DFT results

We ran DFT-LDA on perovskite-type SrZrO$_3$ in which carbon replaces 1 of the zirconium atoms in 8 formula units (unstressed, P1 symmetry, axes ordered a ≤ b ≤ c (pseudocubic)) (remark: the same calculation in r2SCAN+rVV10 missed its lab check) and found that its soft-mode frequency along the a axis is 242 cm⁻¹, its soft-mode wavenumber along b is 155 cm⁻¹, its ω$_{soft}$ (E ∥ c) is 53 cm⁻¹, its a-axis soft-mode contribution normalized to the a-axis ionic dielectric constant is 0.11, its relative weight of the soft mode in the phonon part of the permittivity (E ∥ b) is 0.12 and its soft-mode fraction of the ionic dielectric tensor component ε$_{ion}$,cc is 0.08.
We ran r²SCAN+rVV10 on initially bare α-quartz SiO2(0001), closed by siloxane bridges, after replacing 0.7 O per nm² by S (1.44 nm² surface cell) (remark: from a provisional projection) and found that its mean S-Si ICOHP for added sulfur bonded to 2 Si is -7.64 eV and its average S–Si ICOBI of added S atoms coordinated to 2 Si is 0.94.
We ran PBE0-D3(BJ)/SMD//B3LYP-D4 on the H$_3$PO$_4$-assisted aqueous hydrolysis of the Si-Si bond of Si(OH)F-Si on a cage edge, in a ten-atom silicon cluster model capped with H mimicking a (100) face (3 added explicit waters, c(etchant) = 1 mol/L, along the associative path) (remark: this method missed its lab check; in ωB97M-V/SMD it lies below a neighboring minimum, so is no barrier from that side) and found that its G$_{rel}$ of the Si–O bond-forming, H-transfer transition state TS1 (25 °C, zero at separated reactants) is 70.1 kJ mol⁻¹.
When an N atom (bonded to 2 C and Mo, and to Hf of the surface) of intact adsorbed Mo(NMe2)4 on a-HfO$_2$ functionalized with OH at 6.7 groups/nm² (surface coverage 0.84 nm⁻²) is calculated with PBEsol ΔSCF on r²SCAN+rVV10 geometries (remark: not checked against measurements; one small patch, and a learned potential made the glass; a lower magnetic state wasn't used; at best metastable, as a reacted form is lower), the N 1s CLS vs. N bonded to 2 C and Mo in gaseous Mo[N(CH3)2]4 is -0.90 eV.
We ran r²SCAN on r²SCAN+rVV10 geometries on an isolated slab with 5 metal-atom layers built from bulk P42/nmc Hf$_{0.5}$Zr$_{0.5}$O$_2$ in the (101) orientation (indices based on a 3.6 × 3.6 × 5.2 Å unit cell, alternating Hf/Zr layers, 1 substitution(s) of 2 F for one O per 45 Å² on each side) (remark: not checked against measurements; the bare film is only metastable) and found that its substitution energy per O replaced with 2 F, relative to the clean slab, with HF as reactant and H$_2$O as by-product (negative if exothermic) is -2.604 eV.
When a silicon dangling-bond site (two N and one O back-bonds) occupied by Al, near the interface of a Si$_4$O$_5$N$_2$ layer on Si(001) (a-Si$_4$O$_5$N$_2$ side of interface 1, d = 4.1 Å) is calculated with HISS (remark: one site in one model; shallow levels aren't counted), the q for all E$_F$ within the Si band gap is 0.00 e.
We ran HSE06-D3(BJ)//r²SCAN+rVV10 on the etch step (*N)2(*NH)SiH + HF(g) + H2O(g) → (*N)2(*NH)SiF + H2(g) + H2O(g) (HF replacing H, with H2O as the proton's relay) on β-Si$_3$N$_4$(0001) with NH$_2$ and NH coverages of 6.0 and 6.0 nm⁻² (1.50 nm² surface cell) (remark: not checked against measurements) and found that its combined adsorption energy E$_{ads}$ of both molecules in the pre-reaction complex (negative if favourable) is -1.31 eV.
We ran r2SCAN meta-GGA on a periodically ordered alloy containing 1 Sn_Al per 8 Al lattice sites in AlN [P6$_3$mc] (wurtzite structure, neutral Al$_7$SnN$_8$ supercell, space group Cm) (remark: good to about 1 Å³) and found that its volume change per Sn atom relative to the pure host is 11.7 Å3.
We ran HSE06-D3(BJ)//r²SCAN+rVV10 on the ligand transfer F* + Sn(CH3)4 → CH3* + SnF(CH3)3, which hands CH3 to a top Hf atom (originally bonded to 6 F) on HfF$_4$ (100) (1.52 nm² surface cell) (remark: r2SCAN+rVV10 missed its lab check on barriers; a more strongly bound state lies off this path) and found that its maximum energy climb along the path through desorption, from any state to a later one is 1.74 eV.
We ran r²SCAN+rVV10 on rev-vdW-DF2 geometries on an ordered monolayer of the phosphonic acid C18H39O3P (R-PO(OH)2 → RPO3H* + H*, R = octadecyl, H* on a surface anion) on bare hexagonal La2O3(0001) (4.99 molecules per nm², 2 per cell) (remark: not checked against measurements; protons moved, so the layer isn't quite the equation's product; includes a rearrangement of the surface) and found that its energy of reaction per attached molecule starting from the unfunctionalised substrate and the gas (negative if downhill) is -4.02 eV.
We ran HSE06 (partly with r²SCAN force constants) + T-matrix and Boltzmann transport on the point defect Ge$_{\mathrm{Zn}}$ in SeZn (electrically neutral) (remark: the same calculation in r2SCAN missed its lab check; from a small supercell, whose images affect the defect strongly) and found that its κ$_{lat}$(300 K) at a defect concentration of 1×10¹⁷ cm⁻³ is 17.5 W m-1 K-1, its phonon thermal conductivity at 300 K and a defect density of 1 × 10¹⁸ cm⁻³ is 17.1 W m-1 K-1, its lattice thermal conductivity at 300 K for a defect concentration of 1 × 10¹⁹ cm⁻³ is 15.1 W m-1 K-1, its lattice heat conductivity for 1 × 10²⁰ defects per cubic centimetre at 300 K is 9.98 W m-1 K-1 and its κ$_L$ at 300 K with 1 × 10²¹ defects/cm³ is 4.49 W m-1 K-1.
When beta-Ga$_2$O$_3$ (C2/m) containing 3.2×10²¹ selenium atoms per cubic centimeter in place of 5.56% of its oxygen atoms (neutral dopant array, 3 Ga nearest neighbours (1 tetrahedral), unrelaxed cell (undoped r2SCAN lattice), SOC off) is calculated with TASK on r²SCAN geometries (remark: not checked against measurements; the valence band edge is ill-defined), the calculated Se p gap-level centroid, E − E$_{VBM}$ is 0.78 eV, the calculated bottom of the Se p level in the gap, above the valence band edge is 0.05 eV, the calculated selenium p gap-level top above the VBM is 1.29 eV, the degree of filling of the selenium p level in the forbidden gap is 100 % and the share on Se of the Se p level in the gap is 36 %.